First-principles data

| Formula | Space group | Functional | Remark | Mixing enthalpy with respect to Immm Al5AsSe4 and Immm Al5AsTe4 [meV atom⁻¹] |
|---|---|---|---|---|
| orthorhombic Al5AsTe2Se2 | Immm, no. 71 | DFT-PBEsol | doubtful: the cell and its end members may not have kept one structure | 19.20 |